DFT results

hybrid DFT (HSE06) run on AlInAg2Pd2Zr2 (P-4m2), tin incorporated on the indium sublattice (SnIn), sublattice concentration 1/4 finished: DOS within ~0.4 eV of EF = 0.286 states/eV per atom
PET-OMat-S (machine-learned potential) run on CaCo2SiGe (I4mm) finished: single-crystal elastic constant C44 = 71.09 GPa, polycrystalline Poisson's ratio ν (Hill average) = 0.228
DFT (r2SCAN) run on LaSn intermetallic, (001) film, thickness of about 13 Å, with substitution of the outermost La by Eu finished: DOS within ~0.2 eV of EF = 0.798 states/eV per atom, degree of spin polarisation around EF = -2.17 %, largest single-site spin moment (m_max) = 7.011 Bohr magnetons
DFT (PBEsol) run on MgYAl4 (P-3m1) finished: DOS within ~0.4 eV of EF = 0.461 states/eV per atom
DFT (LDA) run on YbVO4 (I41/amd), (100) surface, 3.5 Å film finished: magnetic moment = 0.2 Bohr magnetons per atom
r²SCAN+SOC run on VW2B2 (vanadium tungsten boride) (P4/mbm), titanium incorporated on the vanadium sublattice (Ti_V), sublattice concentration 1/6 finished: substitution energy E_sub = -0.1 eV
LDA (VWN) run on L12 Cu3Ag(111) surface (Pm-3m), 4.3-Å-thick slab finished: computed electronic band gap = 0.0 eV
DFT (r2SCAN) run on Pd3Au8 intermetallic (C2/m), neutral interstitial gold (Au_i), 33-atom supercell, Au-rich conditions finished: formation energy E_f = 3.7 eV
DFT (r2SCAN) run on ScBi2AlO6 (P21/c) finished: K0 = 182 GPa
DFT (PBEsol) run on LaYRuCu (F-43m) finished: DOS within ~0.2 eV of EF = 0.666 states/eV per atom, average vF = 4.603 10⁵ m/s, polycrystalline shear modulus in the Voigt-Reuss-Hill approximation = 24.74 GPa, Hill-averaged Young's modulus = 68.05 GPa, single-crystal elastic constant C11 = 131.0 GPa, single-crystal elastic constant C12 = 70.90 GPa
r²SCAN-L run on Li3SrTa4O12 (lithium strontium tantalum oxide) (Im-3) finished: DOS within ~0.4 eV of EF = 0.143 states/eV per atom
HISS run on In3As2Sb(110) surface (Cmc2_1), 8.6-Å-thick slab finished: E_vac − E_VBM = 5.5 eV
r²SCAN+SOC run on Ti2Ni2Sn intermetallic (P4_2/mnm), neutral tin vacancy (VSn), 40-atom simulation cell, with respect to the elemental phases (remark: doubtful: it includes the strain energy of another functional's geometry) finished: formation energy E_f = 3.4 eV
DFT (PBEsol) run on SrSeO3(001) surface (P2_1/m), 12.5-Å-thick slab finished: electron affinity = 2.1 eV
HSE03 run on Al2Ga3N2As3 (R3m) finished: computed electronic band gap = 0.0 eV
SG4 run on ScZr2Au6 intermetallic (C2/m), (100) facet, 8.6-Å-thick slab finished: work function Φ = 3.7 eV
DFT (PBEsol) run on MgLa2VO6 (magnesium lanthanum vanadium oxide) (R-3), (11-20) facet, 5.5-Å-thick slab finished: computed electronic band gap = 0.3 eV
hybrid DFT (HSE06) run on CaLa2HfO6 (calcium lanthanum hafnium oxide) (R3), bismuth incorporated on the hafnium sublattice (BiHf), sublattice concentration 1/4 (remark: doubtful: two programs disagree under PBEsol) finished: substitution energy E_sub = 8.9 eV
DFT (r2SCAN) run on MnFeNi6 intermetallic (P4/mmm), neutral nickel vacancy (VNi) (next to 4 Fe and 8 Ni), 32-atom simulation cell, with respect to the elemental phases (remark: doubtful: it includes the strain energy of another functional's geometry) finished: formation energy E_f = 1.8 eV
hybrid DFT (HSE06) run on Al3BNP3(010) surface (Cm), 3.5-Å-thick slab finished: surface formation energy = 0.4 J m-2
hybrid DFT (HSE06) run on In3TiGa5Sb9 (indium titanium gallium antimonide) (P1), dopants close together finished: unit-cell parameter a = 9.976 Å, unit-cell edge length b = 9.930 Å, length of lattice vector c = 12.63 Å, d_min(Ti–Ti) = 4.341 Å
DFT (PBEsol) run on GdNiAl intermetallic (P-62m) finished: volume = 18 Å^3/atom
r²SCAN-L run on Hf8CN7 (P2/m), neutral nitrogen vacancy (VN) (site 1 of 5), 32-atom simulation cell, with respect to the elemental phases (remark: doubtful: it includes the strain energy of another functional's geometry) finished: formation energy E_f = 3.5 eV
DFT (r2SCAN) run on ScAuIn intermetallic (P6_3/mmc), (11-20) facet, 9.5-Å-thick slab finished: DOS within ~0.2 eV of EF = 0.697 states/eV per atom